DFT results

crystal  space group  case  functional  remark  result
LiMgFeO$_{3}$  Imm2, No. 44  uniaxial strain ε = +1.5% along [001]  DD-RSH-CAM  -  largest atomic spin magnetic moment 4.370 Bohr magnetons
PbMg$_{7}$S$_{6}$Se$_{2}$  P3m1, No. 156  -  PBEsol+D3(BJ)  -  theoretical lowest direct bandgap 1.754 eV
CrTi$_{2}$HfN$_{4}$  R3m, No. 160  -  r²SCAN  -  mean atomic volume 9.9 Å³/atom
WCrPt2  Cmmm  -  r²SCAN  not the ground state  crystal density 17.35 g/cm3; mean nearest-neighbour distance 2.736 Å; a 5.471 Å; lattice parameter b 7.905 Å; lattice parameter c 2.771 Å; ⟨d$_{NN}$⟩ (Cr site, 12-fold coordination) 2.767 Å
Pb$_{4}$MgSe$_{2}$Te$_{3}$  I4mm, No. 107  -  HSE06  -  theoretical band gap 0.93 eV
Ta$_{6}$Pt$_{7}$  R$\bar{3}$m, No. 166  -  HISS  -  theoretical band gap 0.00 eV
NbRh$_{5}$  Cmmm, No. 65  (010) biaxial strain, ε = -1.6%  r²SCAN  -  mean atomic volume 14.1 Å³/atom
BaAgPO$_{4}$  P$\bar{4}$2$_{1}$m, No. 113  -  HSE06  -  enthalpy of formation -2.23 eV per atom
TaNbC$_{2}$  P$\bar{6}$m2, No. 187  -  PET-OMAD-S (machine-learned potential)  -  elastic stiffness constant C$_{44}$ 123.1 GPa; ν (Hill average) 0.274; polycrystalline longitudinal elastic wave velocity v$_{l}$ 6.736 km/s; polycrystalline shear wave velocity 3.760 km/s; elastic-constant Debye temperature T$_{D}$ 561.8 K
La$_{2}$NiTiO$_{6}$  R$\bar{3}$, No. 148  -  r²SCAN  not the ground state  net spin moment 0.20 μ_B/atom
Ti$_{8}$SnGeN$_{4}$O$_{2}$  Imm2, No. 44  (001) biaxial strain, ε = -3.6%  r²SCAN  -  longest O–neighbour distance in the first coordination sphere 2.270 Å; (001) out-of-plane strain 2.984 %
MoPd$_{2}$Cu  I4/mmm, No. 139  -  r²SCAN  -  theoretical band gap 0.00 eV